At the r2SCAN+rVV10 level, a surface Zn atom (bonded to 3 S, and to N of the adsorbate; level with the adsorbate-free surface's top heavy atom) beside intact adsorbed SiMe3(NMe2) on bare zinc-blende ZnS(110) (coverage 0.82 per nm²) shows a minimum bond distance r_min(Zn–S) of 2.30 angstrom, a largest bond length d(Zn–S) of 2.41 angstrom and a d(Zn–N_ads) of 2.14 angstrom.